formula, symmetry, case, theory, remark, "defect formation energy ΔHD,q (q = +1, EF = EV) [eV]", "defect formation energy ΔHD,q (q = 0, EF = EV) [eV]", "defect formation energy ΔHD,q (q = -1, EF = EV) [eV]", "defect formation energy ΔHD,q (q = -2, EF = EV) [eV]", "defect formation energy ΔHD,q (q = -3, EF = EV) [eV]"
YAl3N4, "Cm, No. 8", "Y vacancy, growth conditions most conducive to defect formation", r2SCAN with HSE06 band edges, further charges may be stable, 1.63, 2.97, 5.26, 8.26, 11.30